the gas-phase ligand exchange MoH2Cl3 + BH3 → MoH3Cl2 + BH2Cl / ωB97X-D3(BJ) / Mo–Cl interatomic distance for the bond that reacts in the first reactant 2.25 Å / Mayer bond order in reactant 1 of the Mo–Cl bond involved in the reaction 1.08 / Hirshfeld partial charge on the Mo atom of the first reactant 0.56 e / length of the boron–hydrogen bond that reacts in the second reactant 1.20 Å / BO_Mayer(B–H) of the reacting bond in reactant 2 0.98 / Hirshfeld charge of the boron atom in the second reactant 0.18 e
gas-phase ligand exchange MoHCp(CO)3 + AlCl3 → MoCpCl(CO)3 + AlHCl2 / ωB97X-D3(BJ) / interatomic distance R(Mo-Cl) of the newly created bond in the first product 2.48 Å / MBO(Mo–Cl) for the new bond in the first product 0.94 / q<sub>Hirshfeld</sub>(Mo) in product 1 0.35 e / distance between the newly bonded Al and H atoms in the second product 1.56 Å / Mayer bond order of the second product's new aluminum–hydrogen bond 0.96 / Hirshfeld partial charge q(Al) in the second product 0.54 e
the reactant complex of the gas-phase abstraction MoOCl3 + SiCl3 → MoOCl2 + SiCl4, triplet / ωB97X-D3(BJ) / Mo–Cl distance (bond broken in the reaction) 2.28 Å / bond order (Mayer) of the Mo–Cl bond broken on going from reactants to products 1.00 / separation of the silicon and chlorine atoms between which the reaction forms a bond 3.13 Å / Si-Cl Mayer bond order (bond formed by the reaction) 0.08
transition state of the gas-phase abstraction Mo((CH3)3CN)2Cl2 + SiCl3 → Mo((CH3)3CN)2Cl + SiCl4, doublet PES / ωB97X-D3(BJ) / length of the breaking Mo–Cl bond 2.43 Å / Mayer bond order of the scissile molybdenum–chlorine bond 0.60 / forming Si–Cl bond length 2.36 Å / Mayer bond order between the bond-forming Si and Cl atoms 0.60
gas-phase ligand-exchange intermediate for MoCl<sub>5</sub> + Al(N(CH<sub>3</sub>)<sub>2</sub>)3 → Mo(N(CH<sub>3</sub>)<sub>2</sub>)Cl<sub>4</sub> + Al(N(CH<sub>3</sub>)<sub>2</sub>)2Cl, doublet, old and new bonds both present / ωB97X-V / Mo–Cl distance (bond broken in the reaction) 2.56 Å / bond order (Mayer) of the Mo–Cl bond broken on going from reactants to products 0.65 / Al–N distance (bond broken in the reaction) 2.01 Å / bond order (Mayer) of the Al–N bond broken on going from reactants to products 0.52 / separation of the molybdenum and nitrogen atoms between which the reaction forms a bond 2.16 Å / Mo-N Mayer bond order (bond formed by the reaction) 0.65
reactant complex of the gas-phase protolysis Mo((CH3)3CN)2Cl2 + N2H4 → Mo((CH3)3CN)2(NH2NH)Cl + HCl, 2S+1 = 1 / ωB97X-D3(BJ) / Mo–Cl distance (bond broken in the reaction) 2.37 Å / bond order (Mayer) of the Mo–Cl bond broken on going from reactants to products 0.87 / H–N distance (bond broken in the reaction) 1.02 Å / bond order (Mayer) of the H–N bond broken on going from reactants to products 0.98 / separation of the molybdenum and nitrogen atoms between which the reaction forms a bond 2.31 Å / Mo-N Mayer bond order (bond formed by the reaction) 0.49
transition state of the gas-phase insertion MoCp2Cl2 + SiH2 → Mo(SiH2Cl)Cp2Cl, S = 0 pathway / ωB97X-D3(BJ) (remark: spin-contaminated) / length of the breaking Mo–Cl bond 2.83 Å / Mayer bond order of the scissile molybdenum–chlorine bond 0.41 / forming Mo–Si bond length 3.26 Å / Mayer bond order between the bond-forming Mo and Si atoms 0.38 / forming Si–Cl bond length 2.21 Å / Mayer bond order between the bond-forming Si and Cl atoms 0.79
protonolysis reaction MoO(OH)<sub>3</sub>Cl(g) + H<sub>2</sub>O(g) → MoO(OH)<sub>4</sub>(g) + HCl(g) / ωB97X-D3(BJ) / Mo–Cl interatomic distance for the bond that reacts in the first reactant 2.39 Å / Mayer bond order in reactant 1 of the Mo–Cl bond involved in the reaction 0.86 / Hirshfeld partial charge on the Mo atom of the first reactant 0.99 e / length of the hydrogen–oxygen bond that reacts in the second reactant 0.96 Å / BO_Mayer(H–O) of the reacting bond in reactant 2 1.00
activated complex in the gas-phase protolytic reaction between MoCl<sub>4</sub> and H<sub>2</sub>O<sub>2</sub> that yields Mo(OOH)Cl<sub>3</sub> and HCl, along the triplet reaction path / ωB97X-D3(BJ) / length of the breaking Mo–Cl bond 2.56 Å / Mayer bond order of the scissile molybdenum–chlorine bond 0.57 / length of the breaking H–O bond 1.30 Å / Mayer bond order of the scissile hydrogen–oxygen bond 0.35 / forming Mo–O bond length 2.06 Å / Mayer bond order between the bond-forming Mo and O atoms 0.85